quartz (SiO2) (space group P3221), complex of an Al-for-Si substitution and a N-for-O substitution
functional: DFT (r2SCAN)
remark: the host may rearrange around Al_Si–N_O(+2)
transition level above valence band (+2/+1): -0.28 eV

BiInTeS2 (space group P21/m), Sn on Bi's site
functional: hybrid DFT (HSE06)
remark: further charges may be stable
transition level above valence band (+1/-1): 0.75 eV
transition level below conduction band (+1/-1): 0.86 eV

wurtzite AlN (space group P63mc), S on N's site next to S on N's site
functional: DFT (r2SCAN)
remark: at or just beyond a band edge in HSE06
transition level above valence band (-1/-2): 5.44 eV

beta-Ga2O3, complex of a Hf-for-Ga substitution and a N-for-O substitution
functional: hybrid DFT (HSE06)
transition level above valence band (+3/+2): 0.92 eV
transition level below conduction band (+3/+2): 3.26 eV
transition level above valence band (+2/+1): 1.34 eV
transition level below conduction band (+2/+1): 2.84 eV
transition level above valence band (+1/0): 1.69 eV
transition level below conduction band (+1/0): 2.49 eV

Bi2TeS2 (space group R3m), interstitial H
functional: hybrid DFT (HSE06)
transition level above valence band (+1/0): 1.16 eV
transition level below conduction band (+1/0): 0.00 eV

GaN, complex of a Be-for-Ga substitution and a Ga vacancy
functional: hybrid DFT (HSE06)
remark: Be_Ga–v_Ga can rearrange into a lower defect
transition level above valence band (-1/-2): 1.71 eV
transition level below conduction band (-1/-2): 1.49 eV
transition level above valence band (-2/-3): 2.16 eV
transition level below conduction band (-2/-3): 1.04 eV

monoclinic ZrO2, complex of a Mg-for-Zr substitution and a Si-for-Zr substitution
functional: DFT (r2SCAN)
remark: the host may rearrange around Mg_Zr–Si_Zr(0)
transition level above valence band (0/-2): 0.86 eV

RbDyS2 (space group R-3m), F on S's site
functional: r2SCAN+rVV10 with HSE06 band edges
remark: 4f levels left out
transition level above valence band (+1/0): 3.13 eV
transition level below conduction band (+1/0): 0.06 eV

valentinite (Sb2O3), Sb interstitial
functional: r2SCAN with HSE06 band edges
transition level above valence band (+3/+1): 1.90 eV
transition level below conduction band (+3/+1): 1.29 eV
transition level above valence band (+1/-1): 2.19 eV
transition level below conduction band (+1/-1): 1.00 eV

AgCuZnSiTe4 (space group I-4), H in an interstitial position
functional: r2SCAN+rVV10 with HSE06 band edges
transition level above valence band (+1/-1): 0.26 eV
transition level below conduction band (+1/-1): 0.73 eV

LaTa3O9 (space group Pnma), La-on-Ta antisite defect, on the 8d position, fractional coordinates 0.22, 0.0, 0.28
functional: DD-RSH-CAM
remark: further charges may be stable
transition level above valence band (+2/-2): 1.86 eV
transition level below conduction band (+2/-2): 3.42 eV

α-Al2O3 (space group R-3c), complex of a C-for-Al substitution and a Ca-for-Al substitution
functional: hybrid DFT (HSE06)
transition level above valence band (-2/-3): 6.32 eV
transition level below conduction band (-2/-3): 1.79 eV

KLi4NbO5 (space group P-1), O interstitial
functional: hybrid DFT (HSE06)
remark: further charges may be stable
transition level above valence band (+2/0): 0.68 eV
transition level below conduction band (+2/0): 4.91 eV
transition level above valence band (0/-2): 3.11 eV
transition level below conduction band (0/-2): 2.48 eV

B3 ZnO, Li-for-Zn substitution
functional: hybrid DFT (HSE06)
remark: further charges may be stable
transition level above valence band (0/-1): 0.03 eV
transition level below conduction band (0/-1): 2.38 eV
experimental value: ZnO (P63mc): defect level above the valence band 300 meV (for Li, acceptor, Zn site)

Ga3AlN4 (space group Pm), N vacancy, crystallographic site 1a located at 0.88, 0, 0.67
functional: hybrid DFT (HSE06)
remark: further charges may be stable
transition level above valence band (+3/+1): 0.42 eV
transition level below conduction band (+3/+1): 3.30 eV
transition level above valence band (+1/0): 3.34 eV
transition level below conduction band (+1/0): 0.38 eV
transition level above valence band (0/-1): 3.47 eV
transition level below conduction band (0/-1): 0.24 eV

Ga2AlN3 (space group Imm2), Gd-for-Ga substitution
functional: hybrid DFT (HSE06)
remark: 4f levels left out
transition level above valence band (+1/0): 0.05 eV
transition level below conduction band (+1/0): 3.71 eV